Q: What does hybrid DFT (HSE06) give for the (110) surface of LaIr2Al3 (space group Cmcm) (6.2 Å film)?
A: The electron work function is 3.35 eV.

Q: What does DFT (LDA) give for the (110) surface of Au3Ge2 (space group P-1) (8.9 Å film)?
A: The electron work function is 4.97 eV.

Q: What does r²SCAN+SOC give for the (11-20) surface plane of IrB (space group P-6m2, no. 187) (10.6 Å thick film)?
A: The electron work function is 5.40 eV.

Q: What does hybrid DFT (HSE06) give for the (010) surface plane of TaMoN (space group Cm, no. 8) (4.4 Å thick film)?
A: The electron work function is 3.65 eV.

Task: estimate the DFT (LDA) result for the (100) surface plane of ScInN2 (space group Pmma, no. 51) (11.3 Å thick film).
Answer: electron work function 4.18 eV

Q: What does DFT (PBEsol) give for the (110) surface plane of MgScHfFe (space group P4mm, no. 99) (4.3 Å thick film)?
A: The electron work function is 3.67 eV.

Q: What does DFT (r2SCAN) give for the (001) surface of BaPdSi (space group P213) (13.3 Å film)?
A: The electron work function is 2.89 eV.

Task: estimate the HISS result for a (100) film of ScGeO (slab thickness of about 7 Å, indexed in the ordered cell, Sc atoms nearest the surface replaced with Bi) (remark: doubtful).
Answer: electron work function 4.41 eV

Q: What does hybrid DFT (HSE06) give for the (010) surface plane of NbRh (space group P21/m, no. 11) (13.6 Å thick film)?
A: The electron work function is 4.48 eV.

Q: What does DFT (PBEsol) give for the (100) surface plane of CaPd4In2 (space group P42/mnm, no. 136) (3.9 Å thick film)?
A: The electron work function is 4.16 eV.

Task: estimate the v2-sregTM result for the (010) surface of CuP4 (space group P21/c) (4.8 Å film).
Answer: electron work function 4.98 eV

Q: What does DFT (LDA) give for the (10-10) surface plane of Ba2NF (space group R-3m, no. 166) (8.0 Å thick film)?
A: The electron work function is 0.72 eV.

Q: What does r²SCAN+SOC give for the (001) surface of RhSb (space group Pnma) (12.6 Å film)?
A: The electron work function is 4.68 eV.

Task: estimate the rev-vdW-DF2 result for a sheet of OsOCl2 (space group Immm, no. 71) (thickness of 2 layers) (remark: doubtful).
Answer: electron work function 5.11 eV

Task: estimate the DFT (PBEsol) result for the (010) surface plane of CoPt6Ni5 (space group Cmmm, no. 65) (5.7 Å thick film).
Answer: electron work function 5.39 eV

Q: What does hybrid DFT (HSE06) give for the (100) surface plane of ZrSi2 (space group Cmcm, no. 63) (7.3 Å thick film)?
A: The electron work function is 4.53 eV.
In the lab, ZrSi2 (Cmcm) shows a work function of 3.95 eV.

Task: estimate the DFT (PBEsol) result for the (110) surface plane of Sc4ZrZn (space group P4/mmm, no. 123) (4.5 Å thick film).
Answer: electron work function 3.30 eV

Task: estimate the hybrid DFT (HSE06) result for the (100) surface plane of Y4CSn2 (space group I4/mmm, no. 139) (7.1 Å thick film).
Answer: electron work function 3.26 eV

Task: estimate the hybrid DFT (HSE06) result for the (110) surface of LiNbIrAl (space group F-43m) (10.8 Å film) (remark: doubtful).
Answer: electron work function 3.75 eV

Task: estimate the r²SCAN+SOC result for the (001) surface plane of Sr4Au2N (space group I4/mmm, no. 139) (15.7 Å thick film).
Answer: electron work function 2.54 eV

Task: estimate the DFT (r2SCAN) result for vanadium incorporated on the molybdenum sublattice (site 2 of 2) in a sheet of Nb2WMo2S10 (1/4 substitution).
Answer: electron work function 6.11 eV

Task: estimate the DFT (r2SCAN) result for the (11-20) surface of WRuB4 (space group P-6m2) (5.8 Å film).
Answer: electron work function 4.74 eV

Task: estimate the v2-sregTM result for the (010) surface plane of WMoIrAg (space group Pmm2, no. 25) (15.7 Å thick film).
Answer: electron work function 4.98 eV

Task: estimate the SCAN+rVV10 result for phosphorus incorporated on the selenium sublattice in a sheet of TeSe2 (1/24 substitution).
Answer: electron work function 5.77 eV